## O vacancy near the interface of monoclinic HfO₂(001) on amorphous SiO₂, 0.8 Å from interface 2, on the monoclinic HfO₂ side
HISS results
remark: one site in one model; one charge is only metastable; the same calculation in HSE06 missed its lab check
height of the -1/-2 charge-state transition level above the valence band maximum of monoclinic HfO₂: 6.71 eV